Q: What does DFT-HSE06 give for high-pressure cubic palladium difluoride?
A: The calculated band-gap energy is 3.02 eV.

Q: What does DFT-r2SCAN give for TiRhZn₂ (#11)?
A: The lightness (L*) is 75, the colour parameter a* is 2, the colour coordinate b* is 0.00 and the C* is 2.